Calculated properties

formula	space group	system	method	remark	result
Hf₅ZrN₆	R32	-	HSE06	-	density of states within about 0.4 eV of the Fermi level 0.202 states/eV per atom
Mg₃Be₃NiO₈	C2/m	-	HSE06	-	computed band gap 3.32 eV
MgAu₅Ag₂	C2/m	Zn_Mg, 1 out of 4	r2SCAN	-	lattice constant a 5.741 Å; lattice constant b 5.746 Å; lattice constant c 8.828 Å; mean distance from the doped site to its 12 nearest neighbours 2.874 Å; change in volume per atom -0.433 %
Mn₃Sn	P6₃/mmc	-	PBEsol	-	magnetic moment 1.25 μB per atom
ordered Mg₀.₅Zn₀.₅VO₃	Amm2	-	PBEsol	-	magnetic moment 0.20 μB per atom
FeRh₂Co	I4̄m2	-	HSE06	-	density of states within about 0.2 eV of the Fermi level 0.378 states/eV per atom; spin polarisation near the Fermi level -54.48 %; largest spin moment on one atom 3.439 μB
Mo₂AlC	R3m	-	r2SCAN	-	density of states within about 0.4 eV of the Fermi level 0.557 states/eV per atom
Pd6AuZn2	-	(010) film, about 11 Å thick ({001} on the underlying tetragonal axes), with Pt for the outermost Pd	PBEsol	-	mean distance to the nearest neighbour 2.656 Å; height between the outermost atoms 9.154 Å; distance from a replaced site to the nearest atom of the rest of the film 2.626 Å
NiCu₄Al₂	R3m	-	r2SCAN	-	density of states within about 0.2 eV of the Fermi level 0.374 states/eV per atom
ordered W₀.₅Mo₀.₅Pt	Pm	Re_Mo (next to 2 Mo, 8 Pt and 2 W), 1 out of 8	PBEsol	-	density of states within about 0.4 eV of the Fermi level 0.755 states/eV per atom
Ba₃RuN₃(0001) surface	P6₃/m	t_film = 5.5 Å	HISS	doubtful: it includes the strain energy of another functional's geometry	surface energy 0.50 J/m²
germanium(II) telluride (GeTe)	P4/m	(001) surface, t_film = 9.9 Å	AM05	-	surface energy 0.36 J/m²
AuInBi	R-3m	-	PET-MAD-S 1.6 (machine-learned potential)	-	lowest optical phonon at the zone centre (negative if imaginary) 30.73 cm⁻¹
α-TeVO₄(001) surface	-	t_film = 18.1 Å	HSE12	-	magnetic moment 0.17 μB per atom
ScZrFeGe₂	C2/m	-	PBEsol	-	formation energy -0.76 eV per atom
Cd3Zn3Se5Te	Cm	Al substituting for Cd (site 2 of 3), 1 in 9	r2SCAN	-	lattice constant a 14.07 Å; lattice constant b 4.222 Å; lattice constant c 11.92 Å; mean distance from the doped site to its 4 nearest neighbours 2.476 Å; change in volume per atom -0.110 %
Nb₃WVC₅	R3m	Nb_V⁰, 40-atom host supercell, chemical potentials taken from the elemental phases	r2SCAN+SOC	doubtful: it includes the strain energy of another functional's geometry	formation energy -0.54 eV
TiRu₂Pt₂Al₃(110) surface	P4mm	t_film = 10.9 Å	r2SCAN	-	work function 4.69 eV
dicobalt diphosphate (Co₂P₂O₇)	P2₁/c	(010) surface, t_film = 9.7 Å	r2SCAN	not the ground state	magnetic moment 0.55 μB per atom
Mg₂RhSi	P6₃/mmc	V_Si⁰, 32-atom host supercell, chemical potentials taken from the elemental phases	PET-MAD-S 1.6 (machine-learned potential)	-	formation energy 1.95 eV
Pd3In	Pm-3m	Fe substituting for Pd, 1 in 24	PET-OMat-S (machine-learned potential)	-	substitution energy 0.57 eV
Pt5Ni4	C2/m	(001) surface, 7.6 Å film	r2SCAN	-	magnetic moment 0.60 μB per atom
BaRh3Ge2	Imma	Ga substituting for Ge, 1 in 12	PBEsol	-	substitution energy 0.26 eV
Z-phase TaCrN	P4/nmm	(100) surface, 7.5 Å film	r2SCAN	-	density of states within about 0.2 eV of the Fermi level 0.675 states/eV per atom
Bi₂SSe₂	R3m	2D sheet, 1-layer slab	optB86b-vdW	doubtful	ionization energy 6.45 eV
ordered SrS₀.₈Se₀.₂(100) surface	C2/m	t_film = 12.3 Å	TM	-	electron affinity 2.53 eV
MgPb₂Sn₂Se₅(100) surface	Imm2	t_film = 8.3 Å	HSE06	-	electron affinity 3.23 eV
CaCu₈As₄	I4/m	-	r2SCAN	-	formation energy -0.21 eV per atom
MoVSe₂Te₂	P3m1	-	r2SCAN	-	density of states within about 0.4 eV of the Fermi level 0.225 states/eV per atom; spin polarisation near the Fermi level 16.03 %; largest spin moment on one atom 1.130 μB
Y6In2NO	Fm-3m	S substituting for N, 25% S	vdW-DF	-	density of states within about 0.4 eV of the Fermi level 0.507 states/eV per atom
TiW₂	Fd3̄m	Ti_W⁰, 24 atoms/cell	LDA	-	density of states within about 0.4 eV of the Fermi level 0.640 states/eV per atom
Zn₃Ga₂Se₆	R3	Sb_Se (site 1 of 4), 1 out of 18	MACE-MPA-0 (machine-learned potential)	-	substitution energy 1.99 eV